Computed values

Within HSE06 with spin-orbit coupling, Hg3(BH4)2Te2 in I2_13 is found to have a calculated band gap of 3.17 eV.
Within r2SCAN, the (110) surface plane of FeGeSi in Cmce (non-spin-polarized) is found to have a surface energy of 1.48 J/m².
Within r2SCAN, Ba2SrAl2N4 in Pnna is found to have a net moment of 0.00 μB per atom.
Within r2SCAN, spinel Lu2MgSe4 is found to have an energy of formation of -1.93 eV per atom.
bilayer Ruddlesden-Popper Sr3Mo2O7 (non-spin-polarized) was studied in r²SCAN+rVV10, where its volume equals 13.3 Å³ per atom.
Within r2SCAN, metaboric acid in Pca2_1 is found to have a bulk modulus of 78 GPa.
Within r2SCAN, Ti7Mn8Ga in R3m is found to have a bulk modulus of 32 GPa.
Pd3TiS4 in Pm-3n was studied in PBEsol, where its largest atomic moment equals 1.17 μB, its magnetisation equals 0.00 T, its size of the spin polarisation at Fermi level equals 0.00 % and its lead of parallel spins over the best other order equals -34 meV per magnetic atom.
Cu3ScO6 in P-3m1 was studied in r2SCAN, where its energy of formation equals -1.32 eV per atom.
Within r2SCAN, Mn2NiCu2Al in C2/m is found to have an energy of formation of -0.23 eV per atom.
Within r2SCAN, Cs2AuSn in I-4c2 is found to have a calculated band gap of 1.14 eV.
Within spin-polarised G₀W₀@HSE06, HgNi3O4 in P-3m1 (start: HSE06) is found to have a margin from the conduction edge up to the lowest empty d level by G0W0 from HSE06 of 3.65 eV.
Within r2SCAN, W4CrSi3 in I4/mcm is found to have a density of 13.07 g/cm³, an energy above competing phases of -13 meV/atom, a cohesive energy of 6.37 eV/atom and a states at Fermi level of 0.46 per eV per atom.
Within r2SCAN, Mn2SiC in P6_3/mmc is found to have a volume of 10.6 Å³ per atom.
AlPSe2S2 in P222 was studied in r²SCAN+rVV10, where its energy of formation equals -0.55 eV per atom.
Mn2CoGa in P4/mmm was studied in r2SCAN, where its shear modulus equals 68 GPa and its Young's modulus equals 170 GPa.
Within r²SCAN+rVV10, CuAu2TiSe4 in Pm is found to have an energy of formation of -0.52 eV per atom.
ScIn3Se6 in R3m (no spin) was studied in r²SCAN+rVV10, where its energy of formation equals -0.97 eV per atom.
Within PBEsol+DMFT at 600 K with J = 0.2 eV, Mg4Ti3VN8 in P63/mmc (j: 0.2, double counting: following, bands: pbesol, kelvin: 600) is found to have a magnetic ions' share of the states at the poorer edge of the gap by DMFT, taken as 0 if there is no gap or a wide band sets it of 0.00 %.
Mn2VWO6 in P1 was studied in r²SCAN+U, where its net moment equals 0.70 μB per atom.
Sc2TiAl in Cmcm was studied in r2SCAN, where its volume equals 20.0 Å³ per atom.
Within r2SCAN, Mn2Ni3Si3 in P2_1/m is found to have a largest atomic moment of 3.18 μB, a magnetisation of 0.74 T, a size of the spin polarisation at Fermi level of 11 % and a lead of parallel spins over the best other order of 27 meV per magnetic atom.
Within r2SCAN, the (041) surface plane of Zr4O in Cmce is found to have a surface energy of 1.77 J/m².
MgPdC in P-3 was studied in r2SCAN, where its density equals 5.83 g/cm³, its energy above competing phases equals 59 meV/atom, its cohesive energy equals 4.89 eV/atom and its states at Fermi level equals 0.27 per eV per atom.
KCu3Mg2Ru2O12 in Pn-3 was studied in r²SCAN+U, where its bulk modulus equals 172 GPa.
Within r2SCAN, the (110) surface plane of MnFe2PtB2 in I4_1md is found to have a surface energy of 1.84 J/m².
Within r2SCAN, PtGe3 in C2/m is found to have an energy of formation of -0.21 eV per atom.
Mg2Sc2O5 in Pbam was studied in r2SCAN, where its energy of formation equals -3.36 eV per atom.
Within r²SCAN+U, Cu4FeTiO6 in P1 is found to have a gain of a spin spiral over the lowest collinear order of 0.0 meV per magnetic atom, a share of a twist's cost that competing couplings take away of 10 %, an angle from collinear of the spiral's nearest spins that turn of 0.00 ° and a twist of the spin spiral of 0 ° per nm.
Within HSE06, V5SiO8 in F-43m is found to have a mean altermagnetic splitting in HSE06 of 0.040 eV.
Bi2IrSe5 in C2/m was studied in HSE06+D3, where its calculated least direct gap equals 1.38 eV and its density equals 8.60 g/cm³.
Within r²SCAN+rVV10, KFeSe2 in C2/c is found to have a shear modulus of 11 GPa and a Young's modulus of 29 GPa.